Relaxed structures from a DFT study of interstitial H in amorphous In-Ta oxide (In:Ta = 5:1)

They can include metastable forms and reference structures, such as a clean host or a free molecule. Learned potentials proposed many of the starting structures, and made any amorphous part.

A periodic cell (HIn50O100Ta10, charge +1), relaxed in r2SCAN:
161
Lattice="12.8023 0 0 0 12.8023 0 0 0 12.8023" pbc="T T T"
O 5.764 1.52 0.131
O 6.242 6.791 0.053
O 4.935 9.602 0.061
O 2.125 3.092 0.217
In 10.69 5.827 0.207
O 11.48 0.934 0.29
O 3.002 0.556 0.449
In 0.756 1.416 0.429
In 7.79 2.03 0.362
Ta 4.059 2.154 0.399
O 12.023 4.15 0.378
In 2.617 5.429 0.673
O 8.574 5.744 0.707
O 2.764 10.475 1.036
O 8.94 0.256 1.127
O 9.585 2.988 1.058
O 0.399 6.229 1.138
O 3.007 7.581 1.068
In 5.936 5.111 1.208
In 7.705 7.807 1.17
O 6.377 11.521 1.223
O 0.118 10.712 1.484
O 7.003 3.465 1.933
In 1.003 8.068 1.913
O 9.622 8.227 1.854
In 10.849 10.028 1.96
In 10.546 1.456 2.115
Ta 12.701 4.576 2.192
In 4.832 10.451 2.169
O 0.971 0.384 2.348
O 4.357 2.469 2.259
O 10.785 5.476 2.315
O 4.309 5.582 2.409
Ta 1.773 11.463 2.378
O 12.443 2.662 2.479
In 8.902 4.383 2.481
O 1.799 4.541 2.459
O 6.244 8.636 2.476
In 7.953 11.921 2.631
O 12.118 8.617 3.016
O 3.508 11.846 3.223
O 7.475 5.804 3.344
O 9.566 10.844 3.336
O 7.835 1.07 3.428
In 6.13 2.174 3.481
In 10.585 7.267 3.458
In 3.493 3.939 3.613
In 3.765 7.188 3.65
H 7.859 6.652 3.68
O 1.741 7.479 3.817
O 1.409 10.286 3.772
O 4.219 9.286 3.905
O 10.588 0.752 4.019
O 6.589 10.894 3.998
In 0.592 1.575 4.121
O 9.647 3.215 4.08
O 12.507 5.138 4.071
O 2.509 2.366 4.442
Ta 6.421 8.93 4.375
O 8.066 8.112 4.546
O 5.412 3.726 4.617
Ta 9.076 1.403 5.065
O 3.289 5.468 5.087
O 10 6.096 5.077
O 5.423 7.28 5.061
In 0.021 9.152 5.133
In 6.414 5.417 5.195
O 10.598 8.603 5.211
In 3.051 10.617 5.16
O 5.598 1.026 5.272
In 11.004 4.207 5.346
In 1.249 5.857 5.266
O 11.905 11.026 5.329
O 1.522 0.043 5.357
In 3.467 0.924 5.533
O 12.52 2.741 5.522
In 9.873 10.777 5.505
O 8.443 12.41 5.634
O 7.784 2.632 5.825
In 6.297 11.855 5.983
O 5.902 9.638 6.127
O 0.246 7.369 6.181
Ta 9.323 7.53 6.305
O 4.149 11.895 6.341
O 7.774 6.356 6.5
O 10.175 1.64 6.629
O 1.554 10.077 6.567
In 0.241 11.997 6.739
In 6.016 2.587 6.824
O 8.808 9.378 6.868
O 3.87 2.432 7.082
O 1.497 4.727 7.096
O 5.715 4.702 7.135
In 3.559 4.691 7.173
In 4.928 8.254 7.304
O 11.534 4.5 7.359
In 0.311 3.029 7.48
O 10.603 11.789 7.679
O 3.695 6.73 7.801
O 12.475 0.964 7.875
O 10.119 6.886 7.855
O 11.787 9.213 7.901
In 12.321 7.107 8.037
O 6.621 11.485 8.06
Ta 10.348 0.912 8.37
In 7.046 5.816 8.371
O 3.877 9.624 8.48
O 6.572 7.907 8.583
In 7.72 9.778 8.62
O 8.538 0.889 8.709
In 1.843 9.805 8.741
O 0.432 11.382 8.833
In 3.696 1.741 9.038
O 5.875 2.447 9.048
O 1.615 2.314 9.115
O 8.401 4.418 9.147
In 10.499 4.744 9.136
Ta 11.267 10.522 9.062
In 4.937 11.241 9.208
O 10.785 2.511 9.366
O 1.282 7.854 9.367
O 3.26 12.558 9.4
O 3.425 4.468 9.501
O 12.139 5.979 9.739
In 2.922 6.529 9.713
O 9.515 9.961 9.734
In 0.328 0.632 9.89
In 7.887 2.425 9.882
O 11.073 12.522 10.109
O 6.101 5.726 10.243
O 6.391 9.829 10.405
O 12.105 9.634 10.559
In 5.151 3.914 10.689
In 1.796 3.57 10.892
O 8.326 7.375 10.881
In 6.181 7.782 10.895
O 2.576 10.162 11.037
O 3.754 2.271 11.092
O 3.973 7.73 11.099
In 0.172 7.286 11.196
O 0.12 2.291 11.285
O 10.087 4.681 11.274
O 5.127 11.891 11.279
In 8.061 5.372 11.414
O 1.807 5.689 11.441
O 9.118 1.693 11.477
O 7.958 11.963 11.517
In 3.076 12.181 11.521
O 7.075 3.507 11.599
In 9.645 8.922 11.583
O 0.953 12.453 11.711
In 10.914 2.801 11.903
In 9.924 12.536 12.025
Ta 6.61 10.943 12.139
O 11.166 7.618 12.188
In 0.082 10.567 12.202
Ta 3.234 8.918 12.406
O 1.108 8.674 12.576
O 7.835 9.456 12.658
O 10.646 10.592 12.693
O 4.431 4.247 12.763

A periodic cell (HIn50O100Ta10, charge +1), relaxed in HSE06:
161
Lattice="12.8023 0 0 0 12.8023 0 0 0 12.8023" pbc="T T T"
O 5.773 1.544 0.118
O 6.284 6.749 0.06
O 4.915 9.59 0.082
O 2.12 3.05 0.186
In 10.727 5.819 0.214
O 11.48 0.939 0.296
O 3.042 0.542 0.408
In 0.76 1.391 0.399
In 7.789 2.045 0.368
Ta 4.064 2.152 0.38
O 12.014 4.121 0.406
In 2.589 5.417 0.645
O 8.632 5.757 0.703
O 2.977 7.538 1.017
O 8.928 0.271 1.139
O 9.578 2.984 1.075
O 0.373 6.208 1.147
O 2.732 10.414 1.07
In 5.899 5.091 1.206
In 7.72 7.782 1.19
O 6.391 11.481 1.235
O 0.099 10.753 1.481
O 7.004 3.486 1.93
In 1.002 8.029 1.902
O 9.626 8.229 1.877
In 10.842 10.025 1.956
In 10.546 1.458 2.111
O 4.365 2.482 2.235
Ta 12.697 4.556 2.205
In 4.831 10.429 2.166
O 1.014 0.398 2.331
O 10.802 5.471 2.332
O 1.799 4.511 2.417
O 4.3 5.587 2.408
Ta 1.761 11.453 2.378
O 12.427 2.655 2.515
In 8.91 4.389 2.479
O 6.26 8.621 2.481
In 7.947 11.93 2.642
O 12.133 8.625 3.001
O 3.506 11.81 3.196
O 9.562 10.849 3.321
O 7.784 1.065 3.442
O 7.512 5.804 3.358
In 10.61 7.271 3.449
In 6.109 2.189 3.488
In 3.493 3.951 3.598
H 7.886 6.649 3.697
In 3.768 7.166 3.667
O 1.754 7.467 3.791
O 1.379 10.325 3.797
O 4.215 9.264 3.891
O 10.507 0.749 3.995
O 6.59 10.876 4.012
In 0.649 1.605 4.111
O 9.626 3.232 4.104
O 12.537 5.113 4.083
O 2.557 2.362 4.428
Ta 6.406 8.914 4.376
O 5.412 3.754 4.594
O 8.052 8.111 4.568
O 5.431 7.254 5.029
Ta 9.043 1.407 5.064
O 3.267 5.465 5.082
O 10.041 6.112 5.072
In 0.001 9.184 5.139
In 3.06 10.6 5.137
In 6.435 5.415 5.194
O 10.598 8.617 5.19
O 5.591 1.044 5.3
In 11.013 4.195 5.34
In 1.244 5.88 5.278
O 1.516 0.098 5.391
O 11.879 11.04 5.375
O 12.518 2.714 5.516
In 9.85 10.779 5.484
In 3.473 0.933 5.561
O 8.424 12.404 5.629
O 7.762 2.635 5.83
In 6.285 11.845 5.975
O 5.849 9.612 6.114
O 0.261 7.403 6.182
Ta 9.324 7.533 6.277
O 4.148 11.885 6.289
O 7.801 6.329 6.499
O 10.142 1.616 6.629
O 1.561 10.096 6.552
In 0.239 12.023 6.742
In 6.011 2.6 6.838
O 8.813 9.379 6.856
O 3.874 2.443 7.099
O 1.505 4.708 7.072
O 5.711 4.715 7.128
In 3.56 4.713 7.175
O 11.521 4.457 7.356
In 4.923 8.274 7.353
In 0.316 3.022 7.461
O 10.584 11.801 7.717
O 3.692 6.746 7.813
O 10.129 6.914 7.82
O 12.454 0.977 7.89
O 11.802 9.248 7.922
In 12.296 7.161 8.023
O 6.615 11.433 8.043
Ta 10.328 0.917 8.372
In 7.058 5.814 8.366
O 3.865 9.651 8.498
O 6.588 7.904 8.571
In 7.741 9.758 8.617
O 8.528 0.901 8.737
In 1.831 9.813 8.707
O 0.441 11.401 8.822
In 3.705 1.759 9.045
O 5.89 2.478 9.049
O 1.616 2.309 9.117
In 10.519 4.734 9.138
Ta 11.268 10.548 9.08
O 8.422 4.439 9.158
In 4.969 11.227 9.234
O 10.761 2.507 9.373
O 1.29 7.874 9.364
O 3.332 12.576 9.404
O 3.424 4.49 9.504
O 12.118 6.028 9.706
In 2.917 6.539 9.724
O 9.528 9.943 9.737
In 0.298 0.651 9.895
In 7.902 2.454 9.889
O 11.068 12.524 10.129
O 6.111 5.732 10.229
O 6.408 9.8 10.415
O 12.12 9.664 10.568
In 5.161 3.934 10.681
In 1.8 3.562 10.882
O 8.326 7.367 10.878
In 6.192 7.761 10.908
O 3.777 2.299 11.079
O 3.977 7.736 11.099
O 2.57 10.169 11.066
In 0.154 7.325 11.161
O 0.107 2.3 11.276
O 10.115 4.676 11.277
O 5.14 11.85 11.293
In 8.091 5.379 11.43
O 1.779 5.676 11.425
O 9.11 1.696 11.494
In 3.088 12.177 11.493
O 7.086 3.534 11.595
In 9.635 8.912 11.586
O 7.966 11.921 11.552
O 0.961 12.461 11.697
In 10.909 2.797 11.912
In 9.911 12.538 12.048
O 11.155 7.604 12.165
In 0.085 10.578 12.213
Ta 6.616 10.906 12.156
Ta 3.217 8.914 12.409
O 1.086 8.672 12.576
O 7.829 9.412 12.664
O 10.635 10.587 12.699
O 4.406 4.253 12.753

A periodic cell (HIn50O100Ta10, charge +1), relaxed in r2SCAN:
161
Lattice="12.8023 0 0 0 12.8023 0 0 0 12.8023" pbc="T T T"
O 4.484 4.264 0.013
O 5.773 1.513 0.11
In 11.094 5.685 0.062
O 6.466 6.669 0.084
O 4.91 9.595 0.108
O 2.153 3.114 0.211
O 11.494 0.887 0.287
In 7.806 2.017 0.344
O 3.002 0.591 0.431
In 0.775 1.424 0.406
Ta 4.085 2.175 0.401
O 12.147 3.924 0.412
O 8.951 5.7 0.577
In 2.605 5.393 0.667
H 9.147 6.597 0.937
O 9.612 2.968 1.048
O 8.936 0.23 1.135
O 0.36 6.133 1.098
O 2.957 7.562 1.052
O 2.733 10.487 1.065
O 6.334 11.508 1.253
In 5.945 5.108 1.383
In 7.446 7.919 1.448
O 0.041 10.762 1.501
O 9.487 8.105 1.786
O 7.047 3.373 1.892
In 0.945 7.985 1.87
In 10.791 9.982 1.941
In 10.544 1.427 2.111
O 0.97 0.411 2.347
O 4.364 2.489 2.271
Ta 12.705 4.483 2.269
O 10.845 5.422 2.278
In 4.754 10.527 2.265
O 4.233 5.636 2.431
Ta 1.704 11.459 2.385
In 8.914 4.374 2.475
O 1.788 4.512 2.488
O 12.39 2.618 2.594
O 5.949 8.683 2.581
In 7.916 11.923 2.639
O 12.037 8.559 2.927
O 7.381 5.873 2.954
O 9.486 10.759 3.309
O 3.428 11.894 3.261
In 10.498 7.201 3.407
O 7.828 1.043 3.462
In 6.143 2.18 3.47
In 3.515 3.966 3.642
In 3.721 7.256 3.695
O 1.67 7.474 3.791
O 1.338 10.3 3.784
O 10.563 0.69 4.008
O 6.497 10.957 4.017
O 9.645 3.185 4.078
O 12.508 5.088 4.123
O 4.109 9.356 4.077
In 0.617 1.545 4.162
O 2.515 2.391 4.473
O 5.506 3.82 4.547
Ta 6.345 9.008 4.486
O 8.006 8.266 4.595
In 6.56 5.559 4.951
O 9.939 6.049 5.03
Ta 9.083 1.373 5.072
O 3.273 5.503 5.092
O 5.391 7.32 5.104
In 12.798 9.127 5.078
O 10.59 8.559 5.152
In 2.96 10.729 5.225
O 5.593 1.086 5.275
In 1.239 5.847 5.287
O 11.862 10.996 5.311
O 1.539 0.015 5.404
In 10.987 4.175 5.362
In 9.835 10.738 5.48
In 3.478 0.968 5.578
O 12.512 2.699 5.551
O 8.436 12.376 5.65
O 7.827 2.594 5.869
In 6.297 11.922 6.034
O 0.241 7.379 6.163
O 5.941 9.684 6.238
Ta 9.31 7.54 6.27
O 7.771 6.372 6.442
O 4.16 11.95 6.4
O 10.201 1.592 6.631
O 1.486 10.094 6.585
In 0.175 11.971 6.747
In 6.027 2.697 6.783
O 8.862 9.378 6.915
O 5.726 4.783 7.041
O 3.894 2.486 7.087
O 1.517 4.733 7.112
In 3.59 4.746 7.176
In 4.919 8.254 7.336
O 11.568 4.503 7.354
In 0.352 3.02 7.481
O 10.638 11.774 7.696
O 3.661 6.763 7.832
O 10.115 6.862 7.795
O 12.493 0.956 7.886
O 11.764 9.2 7.937
In 12.303 7.102 8.001
O 6.647 11.515 8.11
In 7.038 5.819 8.323
Ta 10.367 0.895 8.38
O 3.868 9.663 8.462
O 6.586 7.906 8.571
In 7.719 9.771 8.642
O 8.558 0.882 8.718
In 1.839 9.82 8.733
O 0.426 11.378 8.853
In 3.75 1.784 9.048
O 5.902 2.51 9.036
O 1.654 2.318 9.101
O 8.424 4.449 9.141
In 10.526 4.732 9.116
Ta 11.243 10.508 9.095
In 4.934 11.261 9.209
O 1.308 7.866 9.328
O 10.805 2.497 9.368
O 3.271 12.602 9.427
O 3.467 4.479 9.508
O 12.102 6.053 9.744
In 2.928 6.526 9.754
O 9.515 9.945 9.795
In 0.385 0.598 9.87
In 7.899 2.438 9.861
O 11.08 12.495 10.135
O 6.132 5.741 10.229
O 6.377 9.801 10.429
O 12.157 9.618 10.57
In 5.191 3.955 10.735
O 8.355 7.365 10.796
In 1.822 3.574 10.879
In 6.218 7.756 10.941
O 2.595 10.147 11.043
O 3.792 2.315 11.101
In 0.134 7.484 11.087
O 4.005 7.711 11.147
O 10.186 4.608 11.237
O 0.164 2.245 11.256
O 5.121 11.877 11.29
In 8.146 5.382 11.369
O 1.797 5.686 11.431
O 9.11 1.643 11.459
In 3.078 12.172 11.537
O 7.147 3.534 11.593
O 7.95 11.887 11.565
In 9.566 8.859 11.661
O 0.963 12.434 11.721
In 10.933 2.701 11.861
In 9.903 12.495 12.029
O 11.171 7.613 12.214
In 0.047 10.597 12.229
Ta 6.565 10.909 12.172
Ta 3.228 8.915 12.425
O 1.082 8.707 12.597
O 7.733 9.373 12.717
O 10.597 10.534 12.694

A periodic cell (HIn50O100Ta10, charge +1), relaxed in HSE06:
161
Lattice="12.8023 0 0 0 12.8023 0 0 0 12.8023" pbc="T T T"
O 4.487 4.262 0.014
O 5.785 1.53 0.095
In 11.107 5.686 0.068
O 6.472 6.666 0.111
O 4.886 9.595 0.118
O 2.158 3.07 0.203
O 11.497 0.888 0.292
In 7.809 2.029 0.348
O 3.046 0.572 0.397
In 0.787 1.398 0.39
Ta 4.097 2.171 0.392
O 12.136 3.916 0.429
In 2.614 5.374 0.648
O 8.971 5.685 0.563
H 9.146 6.578 0.923
O 2.932 7.521 1.007
O 8.924 0.242 1.143
O 9.61 2.959 1.068
O 0.33 6.122 1.102
O 2.704 10.421 1.114
O 6.34 11.479 1.262
In 5.948 5.101 1.387
In 7.455 7.907 1.466
O 0.028 10.792 1.502
O 9.488 8.091 1.8
O 7.048 3.374 1.893
In 0.947 7.952 1.857
In 10.781 9.971 1.933
In 10.548 1.419 2.104
O 1.005 0.415 2.335
O 4.373 2.488 2.259
Ta 12.706 4.473 2.266
O 10.845 5.406 2.288
In 4.747 10.506 2.253
O 4.24 5.633 2.43
Ta 1.691 11.445 2.398
In 8.917 4.364 2.48
O 1.792 4.502 2.451
O 12.387 2.616 2.612
O 5.974 8.702 2.581
In 7.907 11.929 2.645
O 12.045 8.564 2.904
O 7.396 5.857 2.951
O 3.424 11.858 3.247
O 9.482 10.764 3.289
In 10.53 7.194 3.391
O 7.791 1.036 3.478
In 6.128 2.187 3.478
In 3.517 3.972 3.629
In 3.715 7.229 3.705
O 1.678 7.46 3.765
O 1.304 10.328 3.815
O 10.506 0.697 3.987
O 6.498 10.945 4.039
O 9.615 3.206 4.117
O 12.53 5.077 4.121
O 4.1 9.331 4.055
In 0.66 1.574 4.151
O 2.552 2.387 4.458
O 5.51 3.834 4.533
Ta 6.315 8.997 4.491
O 7.977 8.265 4.62
In 6.567 5.56 4.936
O 9.976 6.066 5.021
Ta 9.057 1.375 5.073
O 3.252 5.495 5.086
O 5.391 7.293 5.062
O 10.582 8.571 5.124
In 12.774 9.156 5.088
In 2.974 10.709 5.207
O 5.581 1.098 5.29
In 1.232 5.863 5.291
O 1.53 0.057 5.418
In 11.001 4.169 5.354
O 11.834 11.002 5.367
O 12.52 2.69 5.547
In 9.809 10.734 5.454
In 3.478 0.974 5.596
O 8.427 12.37 5.647
O 7.804 2.565 5.892
In 6.287 11.918 6.021
O 0.253 7.409 6.161
Ta 9.298 7.54 6.232
O 5.865 9.662 6.228
O 7.793 6.328 6.426
O 4.156 11.944 6.354
O 10.184 1.577 6.628
O 1.498 10.116 6.578
In 0.186 11.993 6.748
In 6.013 2.709 6.79
O 8.863 9.379 6.897
O 5.716 4.788 7.046
O 3.891 2.491 7.097
O 1.523 4.723 7.09
In 3.588 4.769 7.182
O 11.56 4.479 7.35
In 4.908 8.277 7.404
In 0.358 3.021 7.469
O 10.622 11.79 7.736
O 10.114 6.894 7.755
O 12.483 0.965 7.896
O 3.654 6.781 7.851
In 12.267 7.142 7.977
O 11.783 9.229 7.968
O 6.646 11.467 8.087
In 7.044 5.814 8.311
Ta 10.357 0.905 8.376
O 3.857 9.693 8.499
O 6.61 7.9 8.551
In 7.742 9.751 8.639
O 8.559 0.899 8.741
In 1.827 9.825 8.708
O 0.435 11.396 8.847
O 5.914 2.532 9.037
In 3.756 1.813 9.053
O 1.649 2.321 9.108
In 10.551 4.718 9.119
Ta 11.243 10.54 9.109
O 8.446 4.471 9.152
In 4.967 11.26 9.225
O 1.317 7.886 9.341
O 10.802 2.496 9.368
O 3.343 12.628 9.426
O 3.483 4.493 9.495
O 12.084 6.104 9.712
In 2.913 6.523 9.773
O 9.528 9.934 9.795
In 0.352 0.618 9.879
In 7.906 2.457 9.865
O 6.15 5.749 10.221
O 11.08 12.499 10.156
O 6.401 9.772 10.44
O 12.162 9.659 10.589
In 5.201 3.975 10.732
O 8.353 7.362 10.82
In 1.835 3.554 10.884
In 0.084 7.556 11.047
In 6.229 7.738 10.968
O 3.808 2.344 11.094
O 4.003 7.721 11.143
O 2.582 10.163 11.083
O 10.222 4.605 11.236
O 0.157 2.249 11.261
O 5.135 11.842 11.293
In 8.181 5.378 11.352
O 1.816 5.633 11.43
O 9.112 1.651 11.473
In 3.095 12.179 11.504
O 7.161 3.552 11.582
O 7.955 11.859 11.594
In 9.553 8.866 11.665
O 0.976 12.446 11.71
In 10.935 2.7 11.878
In 9.892 12.5 12.047
O 11.146 7.6 12.189
In 0.065 10.615 12.244
Ta 6.57 10.882 12.184
Ta 3.211 8.911 12.427
O 1.06 8.701 12.594
O 7.731 9.352 12.731
O 10.589 10.533 12.704

A periodic cell (HIn50O100Ta10, charge -1), relaxed in r2SCAN:
161
Lattice="12.8023 0 0 0 12.8023 0 0 0 12.8023" pbc="T T T"
O 5.749 1.485 0.108
In 10.773 5.807 0.127
O 6.267 6.713 0.058
O 4.92 9.62 0.077
O 2.13 3.139 0.246
O 11.487 0.936 0.301
In 7.789 2.006 0.313
O 2.968 0.606 0.435
Ta 4.079 2.179 0.403
O 12.041 4.124 0.407
In 0.753 1.461 0.468
O 8.684 5.751 0.599
In 2.555 5.407 0.715
O 9.581 2.999 1.005
O 2.762 10.546 1.033
O 8.938 0.246 1.103
O 2.987 7.626 1.104
O 0.419 6.197 1.162
O 6.363 11.541 1.203
In 5.927 5.101 1.339
In 7.677 7.67 1.301
O 0.106 10.758 1.49
O 9.567 8.312 1.838
O 7.009 3.349 1.862
In 0.961 8.061 1.903
In 10.853 10.06 1.945
In 10.505 1.487 2.113
In 4.815 10.497 2.186
O 4.346 2.453 2.275
Ta 12.637 4.576 2.271
O 10.773 5.519 2.276
O 0.965 0.416 2.381
In 8.869 4.423 2.423
O 4.174 5.565 2.361
O 6.202 8.689 2.445
Ta 1.76 11.5 2.398
O 12.412 2.66 2.493
O 1.724 4.532 2.557
In 7.94 11.879 2.609
O 7.314 5.841 2.976
O 12.078 8.623 2.988
O 9.584 10.872 3.324
O 3.489 11.892 3.255
O 7.854 1.006 3.404
In 10.483 7.308 3.407
In 6.162 2.157 3.451
In 3.474 3.917 3.632
In 3.694 7.195 3.624
O 1.66 7.484 3.823
O 1.396 10.308 3.776
O 4.138 9.288 3.864
O 6.489 10.924 3.943
O 10.721 0.744 4
O 9.598 3.14 3.974
O 12.378 5.093 4.147
In 0.435 1.581 4.193
Ta 6.387 8.931 4.337
O 2.412 2.385 4.453
O 5.483 3.78 4.54
O 8.069 8.301 4.591
Ta 9.111 1.369 4.999
O 3.274 5.504 5.038
In 6.557 5.515 4.958
O 9.87 6.151 4.98
O 5.409 7.288 4.971
In 0.041 9.103 5.106
O 5.55 1.037 5.196
In 1.2 5.787 5.248
O 10.625 8.604 5.216
In 3.068 10.604 5.167
O 11.917 10.981 5.339
O 1.461 0.073 5.37
In 3.421 0.932 5.481
In 9.88 10.754 5.5
O 12.415 2.798 5.608
In 10.808 4.232 5.551
O 8.434 12.346 5.56
O 7.785 2.451 5.825
In 6.287 11.869 5.949
O 5.813 9.671 6.073
O 0.32 7.362 6.204
Ta 9.297 7.561 6.271
O 4.129 11.932 6.335
O 7.703 6.447 6.436
O 10.198 1.43 6.578
O 1.569 10.067 6.562
In 6.003 2.618 6.753
H 9.525 4.077 6.774
In 0.235 11.962 6.751
O 8.843 9.403 6.918
O 3.885 2.432 7.043
O 1.633 4.66 7.025
O 5.774 4.722 7.019
In 3.655 4.748 7.113
In 4.963 8.287 7.322
In 0.374 3.05 7.504
O 11.885 4.765 7.533
O 10.647 11.725 7.7
O 3.773 6.742 7.835
O 10.071 6.839 7.794
O 12.513 0.945 7.89
In 12.319 6.967 8.01
O 11.788 9.124 7.952
O 6.618 11.459 8.038
In 7.04 5.823 8.314
Ta 10.375 0.869 8.363
O 3.885 9.647 8.482
O 6.606 7.921 8.574
O 8.565 0.851 8.721
In 1.847 9.764 8.725
In 7.75 9.779 8.661
O 0.445 11.341 8.834
In 3.721 1.783 9.019
O 5.886 2.465 9.005
O 1.635 2.322 9.132
In 10.478 4.748 9.062
Ta 11.291 10.458 9.072
O 10.792 2.529 9.238
O 8.376 4.455 9.181
In 4.942 11.261 9.21
O 1.335 7.814 9.347
O 3.284 12.598 9.413
O 3.46 4.46 9.488
In 2.967 6.511 9.743
In 7.901 2.429 9.828
O 9.548 9.936 9.795
In 0.351 0.628 9.894
O 11.981 6.147 9.862
O 11.097 12.517 10.115
O 6.093 5.738 10.205
O 6.383 9.81 10.403
O 12.191 9.61 10.573
In 5.169 3.93 10.708
O 8.343 7.36 10.83
In 1.816 3.578 10.909
In 6.211 7.76 10.943
O 2.584 10.171 11.047
O 3.752 2.289 11.091
O 3.989 7.74 11.131
O 10.119 4.633 11.22
In 0.141 7.442 11.151
O 0.127 2.298 11.287
O 5.138 11.876 11.281
O 9.138 1.674 11.431
In 8.082 5.352 11.384
O 1.832 5.684 11.448
O 7.98 11.895 11.531
In 3.089 12.194 11.534
O 7.093 3.472 11.552
In 9.592 8.883 11.663
O 0.963 12.468 11.707
In 10.918 2.797 11.925
In 9.934 12.534 12.01
In 0.085 10.608 12.215
Ta 6.61 10.897 12.15
O 11.187 7.693 12.3
Ta 3.232 8.931 12.424
O 1.108 8.709 12.6
O 7.752 9.362 12.683
O 10.645 10.599 12.677
O 4.475 4.219 12.788

A periodic cell (HIn50O100Ta10, charge -1), relaxed in HSE06:
161
Lattice="12.8023 0 0 0 12.8023 0 0 0 12.8023" pbc="T T T"
O 5.76 1.499 0.086
In 10.81 5.806 0.137
O 6.299 6.684 0.071
O 4.898 9.614 0.092
O 2.131 3.073 0.234
O 11.488 0.941 0.319
In 7.788 2.015 0.319
O 3.021 0.57 0.4
In 0.761 1.423 0.44
Ta 4.088 2.167 0.396
O 12.034 4.099 0.437
O 8.728 5.755 0.592
In 2.557 5.39 0.695
O 9.578 2.994 1.01
O 8.924 0.265 1.117
O 2.955 7.582 1.054
O 2.73 10.473 1.087
O 0.394 6.176 1.17
O 6.375 11.504 1.211
In 5.924 5.085 1.343
In 7.693 7.644 1.325
O 0.085 10.814 1.496
O 7.011 3.349 1.863
In 0.961 8.023 1.888
O 9.575 8.3 1.862
In 10.841 10.054 1.942
In 10.505 1.498 2.124
In 4.815 10.477 2.181
O 4.354 2.447 2.262
Ta 12.641 4.56 2.278
O 10.788 5.508 2.289
O 4.172 5.567 2.345
O 1.021 0.439 2.371
In 8.877 4.42 2.412
O 6.221 8.684 2.449
Ta 1.754 11.493 2.408
O 12.393 2.655 2.543
O 1.733 4.499 2.512
In 7.932 11.885 2.616
O 7.334 5.827 2.962
O 12.096 8.636 2.969
O 3.493 11.859 3.236
O 9.56 10.851 3.31
O 7.793 0.989 3.426
In 10.524 7.303 3.397
In 6.144 2.169 3.468
In 3.486 3.934 3.614
In 3.696 7.173 3.622
O 1.674 7.476 3.796
O 4.128 9.264 3.838
O 1.367 10.353 3.81
O 10.596 0.699 3.977
O 9.589 3.134 3.965
O 6.481 10.909 3.958
In 0.535 1.642 4.184
O 12.415 5.079 4.153
Ta 6.361 8.915 4.338
O 2.48 2.394 4.457
O 5.479 3.809 4.511
O 8.038 8.299 4.624
In 6.574 5.51 4.944
O 5.417 7.253 4.91
Ta 9.069 1.364 4.996
O 3.259 5.506 5.029
O 9.91 6.163 4.97
In 0.02 9.137 5.111
In 3.088 10.579 5.145
O 5.548 1.054 5.234
O 10.62 8.616 5.191
In 1.206 5.815 5.257
O 1.46 0.139 5.407
O 11.888 10.992 5.39
In 3.437 0.941 5.526
In 10.817 4.21 5.529
In 9.852 10.754 5.475
O 12.418 2.773 5.609
O 8.405 12.338 5.57
O 7.76 2.489 5.803
In 6.271 11.855 5.939
O 5.722 9.636 6.056
O 0.322 7.391 6.197
Ta 9.292 7.559 6.237
O 4.126 11.918 6.294
O 7.731 6.401 6.423
O 1.578 10.081 6.539
O 10.154 1.422 6.577
H 9.551 4.072 6.749
In 0.232 11.998 6.746
In 6.009 2.633 6.776
O 8.853 9.401 6.907
O 1.643 4.645 6.994
O 5.763 4.733 7.018
O 3.896 2.439 7.062
In 3.655 4.774 7.123
In 4.942 8.315 7.393
In 0.38 3.057 7.495
O 11.896 4.759 7.555
O 10.625 11.739 7.732
O 10.073 6.862 7.76
O 12.487 0.961 7.901
O 3.748 6.767 7.851
In 12.276 6.976 7.976
O 11.808 9.142 7.989
O 6.613 11.396 8.016
In 7.05 5.817 8.304
Ta 10.348 0.878 8.357
O 6.622 7.913 8.548
O 3.862 9.682 8.518
O 8.55 0.862 8.744
In 7.771 9.749 8.656
In 1.821 9.761 8.671
O 0.449 11.357 8.811
In 3.731 1.817 9.028
O 5.908 2.49 9.008
O 1.631 2.322 9.136
In 10.503 4.74 9.08
Ta 11.287 10.488 9.076
O 10.764 2.528 9.234
O 8.403 4.475 9.181
In 4.974 11.258 9.225
O 1.351 7.837 9.361
O 3.36 12.627 9.41
O 3.486 4.471 9.465
In 7.918 2.456 9.837
O 11.969 6.207 9.84
In 2.954 6.506 9.768
O 9.56 9.922 9.795
In 0.305 0.655 9.9
O 11.089 12.521 10.132
O 6.108 5.745 10.195
O 6.406 9.774 10.413
O 12.199 9.667 10.592
In 5.181 3.951 10.711
O 8.338 7.357 10.831
In 1.826 3.552 10.914
In 6.218 7.738 10.969
O 3.767 2.317 11.083
In 0.075 7.56 11.09
O 3.987 7.75 11.132
O 2.57 10.193 11.095
O 10.154 4.633 11.227
O 0.106 2.306 11.283
O 5.154 11.836 11.282
O 9.135 1.677 11.447
In 8.117 5.36 11.391
O 1.87 5.617 11.448
O 7.111 3.499 11.547
In 3.105 12.203 11.492
O 7.988 11.854 11.564
In 9.568 8.887 11.665
O 0.971 12.489 11.691
In 10.911 2.793 11.951
In 9.922 12.539 12.035
In 0.094 10.64 12.238
Ta 6.613 10.862 12.161
O 11.155 7.69 12.279
Ta 3.212 8.932 12.428
O 1.077 8.712 12.6
O 7.745 9.326 12.696
O 10.634 10.601 12.69
O 4.473 4.208 12.79
